Computed values

Q: What does vdW-DF-cx give for Zr2TiSi2 (P4/mbm) (remark: doubtful: it includes the strain energy of another functional's geometry)?
A: The mixing energy relative to Ti3Si2 and Zr3Si2 in the P4/mbm structure is -0.042 meV/atom.